Simulation summary

crystal, symmetry, system, functional, remark, result
hexagonal Cr1 Ge3 La1, P63/mmc, "point defect Va_Cr×, Cr-rich", DFT-r2SCAN, -, energy of formation with atoms fixed at their unrelaxed positions 1.00 eV; total magnetic moment change ΔM 2.8 μ_B
orthorhombic Bi3 O7 Ti1(001) surface, C2221, "terminated by 2 O, with BiTi beneath", DFT-r2SCAN, -, vacuum work function 5.2 eV
monoclinic S3 Zr1(101) surface, P21/m, "S-terminated, with ZrS, S and S beneath", r2SCAN+rVV10, -, average surface stress (fxx + fyy)/2 (positive in tension) 0.3 N/m
monoclinic Li1 Mn2 O4(110) surface, C2/m, "Li-terminated, with 3 O beneath, from the bulk band edges", r2SCAN+U, -, electron affinity (EA) 5.0 eV
orthorhombic In1 S1, Pnnm, "point defect Va_S×, S-rich", DFT-r2SCAN, -, energy of formation 2.6 eV
orthorhombic Ca2 O4 Zr1, Pbam, point defect Li_Ca, DFT-HSE06, further charges may be stable, E(+/0) - E_VBM 0.47 eV; E_CBM - E(+/0) 4.99 eV; E(0/-) - E_VBM 0.61 eV; E_CBM - E(0/-) 4.85 eV
orthorhombic Ca2Ge(100) surface, -, "Ca-terminated, with Ca beneath, from the bulk band edges", DFT-r2SCAN, -, E_vac − E_VBM 2.4 eV
hexagonal Mo1 S2 Se2 W1, P-6m2, "point defect F_Se, in the growth that favours it most", r2SCAN+rVV10 with HSE06 band edges, -, ΔHf (EF = E_VBM + Eg/2) 1.15 eV